B3 BeTe, on the r2SCAN structure
functional: AFQMC, under hydrostatic pressure
remark: in a supercell of 8 atoms, carried to the infinite crystal by the RPA
bulk modulus: 62 GPa
measured: bulk modulus 66.8 GPa